{"formula": "bismuth indium molybdenum oxide Bi3InMo2O12", "sg": "C2/c", "xc": "r²SCAN", "vibrational Helmholtz energy A_vib at 50 K [meV per atom]": 61, "vibrational Helmholtz energy A_vib at 100 K [meV per atom]": 58, "vibrational Helmholtz energy A_vib at 200 K [meV per atom]": 45, "vibrational Helmholtz energy A_vib at 298 K [meV per atom]": 23, "vibrational Helmholtz energy A_vib at 600 K [meV per atom]": -79, "vibrational Helmholtz energy A_vib at 1000 K [meV per atom]": -270}
{"formula": "Ca4Ti3O10", "sg": "Pbca", "xc": "r²SCAN", "vibrational Helmholtz energy A_vib at 50 K [meV per atom]": 63, "vibrational Helmholtz energy A_vib at 100 K [meV per atom]": 62, "vibrational Helmholtz energy A_vib at 200 K [meV per atom]": 54, "vibrational Helmholtz energy A_vib at 298 K [meV per atom]": 38, "vibrational Helmholtz energy A_vib at 600 K [meV per atom]": -48, "vibrational Helmholtz energy A_vib at 1000 K [meV per atom]": -217}
{"formula": "strontium scandium rhodium oxide Sr3ScRhO6", "sg": "R-3c", "xc": "r²SCAN", "vibrational Helmholtz energy A_vib at 50 K [meV per atom]": 57, "vibrational Helmholtz energy A_vib at 100 K [meV per atom]": 56, "vibrational Helmholtz energy A_vib at 200 K [meV per atom]": 46, "vibrational Helmholtz energy A_vib at 298 K [meV per atom]": 27, "vibrational Helmholtz energy A_vib at 600 K [meV per atom]": -66, "vibrational Helmholtz energy A_vib at 1000 K [meV per atom]": -247}
{"formula": "K2Zr(NH2)6", "sg": "R-3c", "xc": "r²SCAN", "vibrational Helmholtz energy A_vib at 50 K [meV per atom]": 200, "vibrational Helmholtz energy A_vib at 100 K [meV per atom]": 198, "vibrational Helmholtz energy A_vib at 200 K [meV per atom]": 190, "vibrational Helmholtz energy A_vib at 298 K [meV per atom]": 176, "vibrational Helmholtz energy A_vib at 600 K [meV per atom]": 110, "vibrational Helmholtz energy A_vib at 1000 K [meV per atom]": -19}
{"formula": "N2O3Zr3", "sg": "Cmc21", "xc": "r²SCAN", "vibrational Helmholtz energy A_vib at 50 K [meV per atom]": 69, "vibrational Helmholtz energy A_vib at 100 K [meV per atom]": 68, "vibrational Helmholtz energy A_vib at 200 K [meV per atom]": 60, "vibrational Helmholtz energy A_vib at 298 K [meV per atom]": 44, "vibrational Helmholtz energy A_vib at 600 K [meV per atom]": -38, "vibrational Helmholtz energy A_vib at 1000 K [meV per atom]": -202}
{"formula": "strontium iron aluminum oxide Sr2FeAl3O8", "sg": "P21", "xc": "r2SCAN+U", "vibrational Helmholtz energy A_vib at 50 K [meV per atom]": 74, "vibrational Helmholtz energy A_vib at 100 K [meV per atom]": 73, "vibrational Helmholtz energy A_vib at 200 K [meV per atom]": 63, "vibrational Helmholtz energy A_vib at 298 K [meV per atom]": 47, "vibrational Helmholtz energy A_vib at 600 K [meV per atom]": -37, "vibrational Helmholtz energy A_vib at 1000 K [meV per atom]": -202}
{"formula": "chromium antimony triselenide (CrSbSe3)", "sg": "Pnma", "xc": "r2SCAN+rVV10", "vibrational Helmholtz energy A_vib at 50 K [meV per atom]": 28, "vibrational Helmholtz energy A_vib at 100 K [meV per atom]": 23, "vibrational Helmholtz energy A_vib at 200 K [meV per atom]": 2, "vibrational Helmholtz energy A_vib at 298 K [meV per atom]": -31, "vibrational Helmholtz energy A_vib at 600 K [meV per atom]": -174, "vibrational Helmholtz energy A_vib at 1000 K [meV per atom]": -423}
{"formula": "calcium magnesium antimonide CaMg5Sb4", "sg": "P-3m1", "xc": "r2SCAN+rVV10", "vibrational Helmholtz energy A_vib at 50 K [meV per atom]": 29, "vibrational Helmholtz energy A_vib at 100 K [meV per atom]": 24, "vibrational Helmholtz energy A_vib at 200 K [meV per atom]": 3, "vibrational Helmholtz energy A_vib at 298 K [meV per atom]": -29, "vibrational Helmholtz energy A_vib at 600 K [meV per atom]": -171, "vibrational Helmholtz energy A_vib at 1000 K [meV per atom]": -418}